First-principles data

| Formula | Space group | Functional | Result |
|---|---|---|---|
| tetragonal SrSnO2 | P4/nmm | DFT (r2SCAN) | density 4.33 g/cm³; energy above competing phases 297 meV/atom; cohesive energy 4.70 eV/atom |
| hexagonal Nb2FeC | P6_3/mmc | DFT-PBEsol | density 8.09 g/cm³; energy above competing phases 267 meV/atom; states at Fermi level 0.74 per eV per atom |